First-principles data

compound & system & theory & remark & result \\
\hline
SiF$_4$_ad on the Si termination of tetragonal MoSi$_2$(112) already bearing F adatoms at an areal density of 14.5 nm⁻² & 1.24 nm² cell & optB88-vdW//rev-vdW-DF2 & the same calculation in rev-vdW-DF2 missed its lab check on clean surfaces; the surface itself rearranges; the layer rearranges into a lower form than its reference; the layer has a lower arrangement that the search missed; may include a further rebuilding of the surface & E$_{ads}$ (negative if bound) -0.46 eV; change in E$_{ads}$ with respect to the pristine surface (positive = less strongly bound) -0.17 eV \\
AlMe2Cl adsorbed on amorphous Si3N4 with 4.3 NH2 and 4.3 NH per nm² & coverage 0.86 per nm², intact & ωB97M-V//r2SCAN+rVV10 & not checked against measurements; one small patch, and a learned potential made the glass; counts from the monomer, though the vapour can be largely dimers; the surface is metastable, as it has a lower form & adsorption energy E$_{ads}$ (negative = exothermic) -2.00 eV \\
MeOH adsorbed on a free monolayer of MoS2, with one top S in 16 missing & coverage 0.72 per nm², intact & rev-vdW-DF2//r2SCAN+rVV10 & not checked against measurements & adsorption energy E$_{ads}$ (negative = exothermic) -0.28 eV \\
BCl$_3$ adsorbed on Si(100)-(2×1) with one NH$_2$ and one H per dimer, all NH$_2$ on the same side of the row & coverage 0.85 per nm², intact & rev-vdW-DF2//r2SCAN+rVV10 & not checked against measurements & adsorption energy E$_{ads}$ (negative = exothermic) -1.43 eV \\
ZrCl$_4$ adsorbed on Ir(111)-(2×2)-O with 0.25 ML O in fcc hollows & coverage 0.98 per nm², intact & r2SCAN+rVV10 & not checked against measurements & adsorption energy E$_{ads}$ (negative = exothermic) -2.55 eV \\
tmeda adsorbed on Ni/Si-terminated NiSi(111) & tmeda: tetramethylethylenediamine & optB88-vdW//rev-vdW-DF2 & the same calculation in rev-vdW-DF2 missed its lab check & E$_{ads}$ (negative if bound) -1.78 eV; E$_{form}$ (ref. CH$_4$(g), NH$_3$(g), H$_2$(g)) 3.93 eV \\
CH3CH(CH3)CH3 adsorbed on N-terminated ε-TaN(10-11) & - & optB88-vdW//rev-vdW-DF2 & the same calculation in rev-vdW-DF2 missed its lab check & E$_{ads}$ (negative if bound) -0.77 eV; energy of formation from CH$_4$(g) and H$_2$(g) 1.13 eV \\
AlH3(N(CH3)3) adsorbed on Al-terminated RuAl(100) precovered with 1.9 tmm per nm² & 1.07 nm² cell, tmm: trimethylenemethane & optB88-vdW//rev-vdW-DF2 & the same calculation in rev-vdW-DF2 missed its lab check on clean surfaces & E$_{ads}$ (negative if bound) -2.17 eV; change in E$_{ads}$ with respect to the pristine surface (positive = less strongly bound) -0.09 eV \\
atomic Cl adsorbed on Si-terminated C54-TiSi2(111) precovered with 4.4 CH3CH(CH3)O per nm² & 1.36 nm² cell & RPBE//rev-vdW-DF2 & the same calculation in rev-vdW-DF2 missed its lab check on clean surfaces; the surface itself rearranges; the layer has a lower arrangement that the search missed; the search may have missed a lower arrangement of the layer & E$_{ads}$ (negative if bound) -2.55 eV; change in E$_{ads}$ with respect to the pristine surface (positive = less strongly bound) 0.32 eV \\
3-hexyne adsorbed on α-cristobalite SiO2(101) with 2.4 OSiMe3 and 2.4 OH per nm² & coverage 0.61 per nm², intact & r2SCAN+rVV10 & not checked against measurements; distant slab atoms move, so it may depend on the cell's size; one of several forms of this termination; at best metastable, as a reacted form is lower in r2SCAN+rVV10 & adsorption energy E$_{ads}$ (negative = exothermic) -0.74 eV \\
RuCp2 adsorbed on a free monolayer of WSe2 & coverage 0.66 per nm², intact & ωB97M-V//r2SCAN+rVV10 & not checked against measurements & adsorption energy E$_{ads}$ (negative = exothermic) -0.58 eV \\
SiH$_3$CH$_3$ adsorbed at the Si-terminated (011) face of MnP-structured RhSi, with axes b < a < c & - & RPBE//rev-vdW-DF2 & the same calculation in rev-vdW-DF2 missed its lab check & E$_{ads}$ (negative if bound) 0.17 eV; E$_{form}$ (ref. CH$_4$(g), SiH$_4$(g), H$_2$(g)) 0.49 eV \\
Ru(CO)$_4$(ads) on O-precovered Ru(0001) with an O areal density of 7.9 × 10^14 cm⁻² & 1.02 nm² cell & r2SCAN+rVV10//rev-vdW-DF2 & the same calculation in rev-vdW-DF2 missed its lab check on clean surfaces & E$_{ads}$ (negative if bound) -3.22 eV \\
ZrCp(NMe2)3 adsorbed on hydroxylated monoclinic HfO2(-111), with 2.3 terminal OH and 2.3 bridging OH per nm² & coverage 0.76 per nm², intact & RPBE-D3//r2SCAN+rVV10 & not checked against measurements & adsorption energy E$_{ads}$ (negative = exothermic) -1.33 eV \\
SiMe3Cl adsorbed on bare bixbyite Y2O3(111) & coverage 0.52 per nm², intact & HSE06-D3//r2SCAN+rVV10 & not checked against measurements; at best metastable, as a reacted form is lower in r2SCAN+rVV10 & adsorption energy E$_{ads}$ (negative = exothermic) -1.22 eV \\
surface-bound SiBrI$_3$ on silicon-terminated Mo$_3$Si(110) & - & r2SCAN+rVV10//rev-vdW-DF2 & the same calculation in rev-vdW-DF2 missed its lab check & E$_{ads}$ (negative if bound) -2.40 eV; E$_f$ (vs. HBr(g), SiH$_4$(g), HI(g), H$_2$(g)) -5.24 eV \\